Simulation summary

r2SCAN on HSE06 geometries predicts that the ruthenium interstitial (Ru_i) in monoclinic hafnium(IV) oxide (defect charge +2, spin quantum number 1, point symmetry close to -1 (Ci)) (remark: the ground state is unsure) has a net spin on all the Hf atoms of -0.01 electrons, a net spin on all the O atoms of 0.41 electrons and a net spin on all the Ru atoms of 1.59 electrons.